First-principles data

bare Ru(0001) surface, reaction Ru(dmbd)(CO)3 → Ru(dmbd)(CO)2* + CO* (Ru(dmbd)(CO)3 = tricarbonyl(2,3-dimethylbutadiene)ruthenium) at a full inhibitor layer of acetic acid (bound by AcOH → C2H3O2* + ½ H2; 7.6 per nm²), less one molecule per cell,, 1.57 nm² supercell, gas pressure 10 Pa by transition-state theory on r2SCAN+rVV10 (remark: not checked against measurements; a higher saddle may lie on the way; a spectator ligand has slipped on or left its metal; from a constrained structure, not a true saddle; the inhibitors move aside, over an unknown barrier; the product can fall back, so it assumes a further step that takes 1 s; with estimated vibrations) -> log₁₀ of the net reaction rate per surface site (s⁻¹) at 150 °C, side reactions ignored -24.4, log₁₀ of the net reaction rate per surface site (s⁻¹) at 250 °C, side reactions ignored -22.8, log₁₀ of the net reaction rate per surface site (s⁻¹) at 350 °C, side reactions ignored -21.6
a-Si3N4 surface bearing 4.3 NH2 groups and 4.3 NH groups per nm², reaction [C7H5O2]* + Ru(EtCp)2 → EtCp* + [C7H5O2]Ru(EtCp) (Ru(EtCp)2 = bis(ethylcyclopentadienyl)ruthenium) at a full inhibitor layer of benzoic acid (bound by PhCOOH + NH2* → C7H5O2* + NH3; 4.3 per nm²), 1.16 nm² supercell, gas pressure 10 Pa by transition-state theory on rev-vdW-DF2//r2SCAN+rVV10 (remark: not checked against measurements; from a constrained structure, not a true saddle; its edge-sharing tetrahedra may be unusually reactive; one patch of a glass that a learned potential made; the final products' energy is unknown; the slab has a lower form; with estimated vibrations) -> log₁₀ of the net reaction rate per surface site (s⁻¹) at 150 °C, side reactions ignored -123.3, log₁₀ of the net reaction rate per surface site (s⁻¹) at 250 °C, side reactions ignored -100.0, log₁₀ of the net reaction rate per surface site (s⁻¹) at 350 °C, side reactions ignored -84.2